First-principles data

[HSE] O vacancy decorated with 2 F atoms near the amorphous Al2O3/amorphous InGaZnO4 interface, 2.4 Å into the a-InGaZnO4 from interface 1 (remark: one site in one model): net spin magnetic moment in charge state 0 = 0.00 μB
[HSE] V_O near the orthorhombic Hf0.5Zr0.5O2(100)/amorphous SiO2 interface, depth 4.5 Å into o-Hf0.5Zr0.5O2 measured from interface 2, 1 Hf + 2 Zr coordination (remark: one site in one model): net spin magnetic moment in charge state -2 = 0.00 μB, shortest interatomic distance across the vacant site, Hf-Zr, for charge state q = -2 = 3.27 angstrom
[HSE] a C vacancy near the interface of SiO2 on the polar faces of 4H-SiC, 6.4 Å into the 4H-SiC from interface 1, the Si face, (0001), of 4H-SiC against SiO2, at a site bonded to 4 Si (remark: one site in one model): net spin magnetic moment in charge state +2 = 0.00 μB, shortest Si-Si distance across the vacancy in charge state +2 = 3.22 angstrom
[HSE] phosphorus atom replacing sulfur in a free-standing 2H-WS2 monolayer (remark: such sites, shapes and spins missed their lab check): total spin magnetization for charge state +1 = 0.0 μB, nearest-neighbour P–W distance in charge state +1 = 2.41 angstrom, Bader partial charge on the P atom, cell charge +1 = -0.50 e, total spin magnetization for charge state 0 = 1 μB, nearest-neighbour P–W distance in charge state 0 = 2.38 angstrom, Bader partial charge on the P atom, cell charge 0 = -0.50 e
[HSE] V_O near the interface of m-ZrO2 (001) over amorphous SiO2, site bonded to 3 Zr atoms, 1.5 Å on the monoclinic ZrO2 side of interface 1 (remark: one site in one model): net spin magnetic moment in charge state +1 = 1 μB, shortest Zr-Zr distance across the vacancy in charge state +1 = 3.52 angstrom, maximum Hirshfeld spin moment on a single atom (Zr), charge state +1 = 0.37 μB
[HSE] interstitial H near the Si(001)/Si3N4 interface, depth of 4.3 Å in amorphous Si3N4 from interface 2, 1 N neighbor(s) in charge state +1, 1 Si neighbor(s) in charge state -1 (remark: one site in one model): net spin magnetic moment in charge state -1 = 0.00 μB, H–Si bond length, the shortest bond of the H atom, in charge state -1 = 1.432 angstrom, Q(H) from IAO analysis, charge state -1 = -0.14 e
[HSE] O vacancy decorated with 2 H atoms near the amorphous HfO2/amorphous InGa3Zn2O8 interface, 1.0 Å into the a-HfO2 from interface 1 (remark: one site in one model): net spin magnetic moment in charge state 0 = 0.00 μB
[HSE] vacant O site near the boundary between non-crystalline Al2O3 and non-crystalline InGa3Zn2O8, distance to interface 1 = 4.9 Å, in a-InGa3Zn2O8, nearest neighbors 1 × Ga, 1 × In, 1 × Zn (remark: one site in one model): net spin magnetic moment in charge state +1 = 1 μB, shortest interatomic distance across the vacant site, Zn-In, for charge state q = +1 = 3.22 angstrom, maximum Hirshfeld spin moment on a single atom (In), charge state +1 = 0.35 μB